We ran HSE06+BSE on MgO (No. 225) and found that its n_BSE(589 nm) is 1.849. Measurements on it find a refractive index of 1.74 (periclase, visible light).

When InAlPAs (No. 25) (uniaxially strained by +0.75% along [001]) is calculated with r2SCAN+D3(BJ), the E(ε) − E(0) is 0.285 meV per atom and the uniaxial stress σ (positive in tension) is 0.513 GPa.

We ran LDA on In₅GaP₆ (No. 21) and found that its directionally averaged hole effective mass (harmonic mean) is 0.097 mₑ.

We ran r2SCAN on MgNi5 (Cmmm) and found that its lowest zone-center optical phonon frequency (negative if imaginary) is 168.2 1/cm.